| Crystal | System | Theory | Remark | Activation barrier from the separately adsorbed reactants [eV] |
|---|---|---|---|---|
| reaction Ru(dmpd)* + O* → Ru(CH3C(CH)CHC(CH2)CH3)* + OH* on Ru(10-15) | dmpd: 2,4-dimethylpentadienyl | optB88-vdW//rev-vdW-DF2 | the same calculation in rev-vdW-DF2 missed its lab check | 1.82 |